First-principles data

Within PBEsol (partly with r²SCAN force constants) + T-matrix and Boltzmann transport, the oxygen monovacancy (V_O) in GaInZnO4 [No. 160] (ordered structure, O site coordinated by 1 Ga and 3 Zn, neutral charge state, directionally averaged) (remark: the same calculation in r2SCAN missed its lab check; the real, disordered material conducts heat much less well; a lower structure may have been missed; this charge state may not be the stable one) is found to have a number density of defects degrading the 300 K lattice thermal conductivity by 10% of 2.4e+19 cm^-3 and a number density of defects degrading the 300 K lattice thermal conductivity by 50% of 6.8e+20 cm^-3.

Within r²SCAN + T-matrix and Boltzmann transport, Ti_C in C [No. 227] (defect charge -1, spin moment 1 μ_B, phonon-electron scattering not included) (remark: this method missed its lab check on dopants that give free carriers; leaves out scattering by the defect's spin or reorientation; rough, as its electronic state depends on the k-points) is found to have a number density of defects degrading the 300 K lattice thermal conductivity by 10% of 1.1e+18 cm^-3 and a number density of defects degrading the 300 K lattice thermal conductivity by 50% of 1.6e+19 cm^-3.

P_i in bixbyite In2O3 [No. 206] (+5 charge state, excluding phonon scattering by free carriers) was studied in PBEsol (partly with r²SCAN force constants) + T-matrix and Boltzmann transport (remark: the same calculation in r2SCAN missed its lab check on dopants that give free carriers; the defect's scattering is probably a little low; rough, as an atom is too loosely held to be harmonic), where its number density of defects degrading the 300 K lattice thermal conductivity by 10% equals 2.5e+18 cm^-3 and its number density of defects degrading the 300 K lattice thermal conductivity by 50% equals 3.6e+19 cm^-3.